PET-OMAD-S (machine-learned potential) predicts that YSc2In2N5 (R3m) (+2.25% uniaxial strain along [0001], other dimensions held) has an E(ε) − E(0) of 6.265 meV per atom and a uniaxial stress σ (positive in tension) of 7.181 GPa.

PET-OMat-S (machine-learned potential) gives Sc4NiPt3Cu4Sn4 (P-43m) (+2% biaxial strain in the (001) plane) an E(ε) − E(0) of 1.960 meV per atom and a mean in-plane normal stress in the tension-positive convention of 0.979 GPa.

r²SCAN predicts that alpha-tantalum hemicarbide (under +1.12% shear between [1-100] and [0001]) has an E(ε) − E(0) of 0.779 meV per atom and a shearing stress of 1.520 GPa.

SevenNet-l3i5 (machine-learned potential) gives TiMoCo$_6$ (P-6m2, No. 187) (biaxial ε$_∥$ = -3%, (0001) plane) an E(ε) − E(0) of 25.66 meV per atom and a mean in-plane normal stress in the tension-positive convention of -12.58 GPa.

PBEsol predicts that a 2D slab of cadmium(II) bromide (CdBr$_2$) (uniaxial strain of +2% in the sheet plane, transverse to the shortest primitive vector, no Poisson relaxation) has an E(ε) − E(0) of 1.381 meV per atom and a uniaxial stress as force per unit width (positive for tension) of 0.548 N/m.

r²SCAN gives Ga$_4$AlAs$_3$Sb$_2$ (Imm2, No. 44) (biaxial ε$_∥$ = +0.75%, (100) plane) an E(ε) − E(0) of 1.151 meV per atom and a mean in-plane normal stress in the tension-positive convention of 1.042 GPa.

PBEsol predicts that tausonite (STO) (biaxial ε$_∥$ = -1.2%, (111) plane) has an E(ε) − E(0) of 4.096 meV per atom and a mean in-plane normal stress in the tension-positive convention of -4.687 GPa.

MACE-MPA-0 (machine-learned potential) predicts that Sn$_4$SiGe$_3$ (R3m, No. 160) (+1.5% strain along the [0001] axis, no transverse cell relaxation) has an E(ε) − E(0) of 1.636 meV per atom and a uniaxial stress σ (positive in tension) of 1.196 GPa.

r²SCAN gives KLiCrO$_4$ (I-4, No. 82) (biaxial ε$_∥$ = +2%, (001) plane) an E(ε) − E(0) of 1.051 meV per atom and a mean in-plane normal stress in the tension-positive convention of 0.642 GPa.

MACE-MPA-0 (machine-learned potential) predicts that Ta$_3$Ru (P4/mmm, No. 123) (biaxial ε$_∥$ = +0.75%, (001) plane) has an E(ε) − E(0) of 2.617 meV per atom and a mean in-plane normal stress in the tension-positive convention of 3.267 GPa.

PET-OMat-S (machine-learned potential) gives PbMgSn$_3$Se$_2$Te$_3$ (Amm2, No. 38) (biaxial ε$_∥$ = -1%, (001) plane) an E(ε) − E(0) of 2.029 meV per atom and a mean in-plane normal stress in the tension-positive convention of -1.093 GPa.

PBEsol predicts that BaPbAl$_4$S$_8$ (P422, No. 89) (+3% biaxial strain parallel to (100), zero out-of-plane strain) has an E(ε) − E(0) of 12.75 meV per atom and a mean in-plane normal stress in the tension-positive convention of 2.782 GPa.

PET-OMat-S (machine-learned potential) predicts that CrCu$_3$ (Pmmn, No. 59) (biaxial ε$_∥$ = -2%, (001) plane) has an E(ε) − E(0) of 6.136 meV per atom and a mean in-plane normal stress in the tension-positive convention of -3.699 GPa.

r2SCAN+D3(BJ) predicts that 1T-platinum(IV) sulfide (under +2.25% shear between [11-20] and [0001]) has an E(ε) − E(0) of 0.776 meV per atom and a shearing stress of 0.596 GPa.

rev-vdW-DF2 gives Sb$_4$S$_3$Se$_2$Te (P3m1, No. 156) (+1.5% strain along the [1-100] axis, no transverse cell relaxation) an E(ε) − E(0) of 1.409 meV per atom and a uniaxial stress σ (positive in tension) of 1.121 GPa.

PET-OMAD-S (machine-learned potential) predicts that Cd$_2$SeTe (P3m1, No. 156) (biaxial ε$_∥$ = +2%, (11-20) plane) has an E(ε) − E(0) of 4.985 meV per atom and a mean in-plane normal stress in the tension-positive convention of 1.300 GPa.

PET-MAD-S 1.6 (machine-learned potential) gives lithium niobate-type magnesium metatitanate (biaxial ε$_∥$ = -2%, (0001) plane) an E(ε) − E(0) of 9.827 meV per atom and a mean in-plane normal stress in the tension-positive convention of -7.966 GPa.

SevenNet-l3i5 (machine-learned potential) gives Au3Ag4 (Immm) (+1.5% uniaxial strain along [100]) an E(ε) − E(0) of 0.738 meV per atom and a uniaxial stress σ (positive in tension) of 0.817 GPa.

SevenNet-l3i5 (machine-learned potential) gives Hf$_8$Ni$_4$As$_3$P (Cm, No. 8) (biaxial ε$_∥$ = -0.75%, (001) plane) an E(ε) − E(0) of 0.928 meV per atom and a mean in-plane normal stress in the tension-positive convention of -1.171 GPa.

CHGNet 0.3.0 (machine-learned potential) predicts that zirconium dodecaboride (ZrB$_{12}$) (Fm-3m, No. 225) (biaxial ε$_∥$ = +2.4%, (111) plane) has an E(ε) − E(0) of 8.726 meV per atom and a mean in-plane normal stress in the tension-positive convention of 6.968 GPa.

PET-OMAD-S+D3(BJ) (machine-learned potential) predicts that AgCN (R3m) (+1% biaxial strain in the (11-20) plane) (remark: doubtful: it relaxed to a cell whose proportions differ from the given one's by over 8%) has an E(ε) − E(0) of 2.624 meV per atom and a mean in-plane normal stress in the tension-positive convention of 2.458 GPa.

PBEsol gives post-perovskite iron(III) oxide (Cmcm, No. 63) (biaxial ε$_∥$ = -2.4%, (010) plane) (remark: doubtful) an E(ε) − E(0) of 11.59 meV per atom and a mean in-plane normal stress in the tension-positive convention of -9.131 GPa.

CHGNet 0.3.0 (machine-learned potential) gives YNiCuZn (R3m) (+2% uniaxial strain along [11-20], other dimensions held) an E(ε) − E(0) of 2.754 meV per atom and a uniaxial stress σ (positive in tension) of 2.471 GPa.

LDA predicts that tantalum phosphide (TaP) (I4$_1$md, No. 109) (under uniaxial strain of +0.8% in the [110] direction) has an E(ε) − E(0) of 1.286 meV per atom and a uniaxial stress σ (positive in tension) of 3.515 GPa.

PET-OMat-S (machine-learned potential) gives TaTiIr10 (Pmmm) (-2% biaxial strain in the (001) plane) an E(ε) − E(0) of 19.84 meV per atom and a mean in-plane normal stress in the tension-positive convention of -11.19 GPa.

BEEF-vdW predicts that AgCuHgSnTe4 (I-4) (+3% uniaxial strain along [100]) has an E(ε) − E(0) of 2.220 meV per atom and a uniaxial stress σ (positive in tension) of 0.710 GPa.

MACE-MPA-0 (machine-learned potential) gives Pb$_2$CdSnSe$_2$S$_2$ (Pm, No. 6) (biaxial ε$_∥$ = -0.8%, (100) plane) an E(ε) − E(0) of 0.689 meV per atom and a mean in-plane normal stress in the tension-positive convention of -0.528 GPa.

r2SCAN+D3(BJ) gives cyclododecasulfur (sulphur) (biaxial ε$_∥$ = +2.4%, (010) plane) an E(ε) − E(0) of 1.388 meV per atom and a mean in-plane normal stress in the tension-positive convention of 0.476 GPa.

r²SCAN gives Ga$_4$P$_2$AsSb (P3m1, No. 156) (biaxial ε$_∥$ = +1.5%, (0001) plane) an E(ε) − E(0) of 5.008 meV per atom and a mean in-plane normal stress in the tension-positive convention of 2.394 GPa.

PBEsol gives Cs$_4$Ca$_2$Cl$_4$IBr$_3$ (Amm2, No. 38) (+1% strain along the [010] axis, no transverse cell relaxation) an E(ε) − E(0) of 0.316 meV per atom and a uniaxial stress σ (positive in tension) of 0.342 GPa.

EAM (force field) gives CoPd$_5$ (P-6m2, No. 187) (biaxial ε$_∥$ = +1.6%, (0001) plane) an E(ε) − E(0) of 7.013 meV per atom and a mean in-plane normal stress in the tension-positive convention of 4.662 GPa.

MACE-MPA-0 (machine-learned potential) gives AgGaSe$_2$O$_8$ (C2/m, No. 12) (+3.6% strain along the [001] axis, no transverse cell relaxation) an E(ε) − E(0) of 2.879 meV per atom and a uniaxial stress σ (positive in tension) of 1.670 GPa.